Calculated properties

DFT (LDA) gives the (010) GeSi<sub>4</sub>C surface (No. 44) (5.4 Å thin film) an avg. NN distance r<sub>NN</sub> of 2.116 angstrom, a film thickness t from the outermost nuclear positions of 4.490 angstrom and a shortest interatomic contact of 1.868 angstrom.
DFT-PBE predicts that the (11-20) hexagonal molybdenum phosphide surface (14.6 Å thin film) has an avg. NN distance r<sub>NN</sub> of 2.436 angstrom, a film thickness t from the outermost nuclear positions of 13.25 angstrom and a shortest interatomic contact of 2.376 angstrom.
DFT-r2SCAN predicts that the (010) surface of In2Ga3As5 (Cm) (8.2 Å film) has an avg. NN distance r<sub>NN</sub> of 2.477 angstrom, a film thickness t from the outermost nuclear positions of 6.919 angstrom and a shortest interatomic contact of 2.418 angstrom.
DFT-PBE gives an isolated sheet of Ti<sub>2</sub>Sn<sub>2</sub>Te<sub>3</sub>SSe<sub>4</sub> (remark: doubtful: the cells may differ in a second way, such as a distortion that only some of them made, so their differences needn't come from the stated change) an avg. NN distance r<sub>NN</sub> of 2.614 angstrom, an out-of-plane distance between the outermost atoms of 3.521 angstrom, a lattice parameter along the a axis of 7.324 angstrom, a length of lattice vector b of 14.43 angstrom, an average distance between S and its 2 nearest neighbours of 2.346 angstrom and an average distance between Te and its 2 nearest neighbours of 2.910 angstrom.